- MoSi2N4 [#194]: GGA-PBE formation energy -0.9 eV/atom
- FeLi2Br4 [#65]: r²SCAN formation energy -1.3 eV/atom
- FePdF5 [P-1]: r2SCAN+U largest atomic moment 3.97 μB, magnetisation 0.39 T
- Pb4IF7 [#63]: r²SCAN density 7.90 g/cm³, energy above competing phases 2 meV/atom, cohesive energy 3.90 eV/atom
- Mn3NaO6 [#12]: GGA-PBE net magnetic moment 0.8 μB/atom
- LTO lanthanum copper oxide: r2SCAN+rVV10 density 7.16 g/cm³, energy above competing phases 15 meV/atom, cohesive energy 6.34 eV/atom; vs expt.: density 7.03 g/cm³ (single crystal, annealed in N2)
- AlScYb4Si4 [#83]: r²SCAN largest atomic moment 0.27 μB, magnetisation 0.09 T, size of the spin polarisation at Fermi level 43 %, lead of parallel spins over the best other order 7 meV per magnetic atom
- MgMnAlH6 [P4/nmm]: r²SCAN density 3.09 g/cm³, energy above competing phases -11 meV/atom, cohesive energy 2.69 eV/atom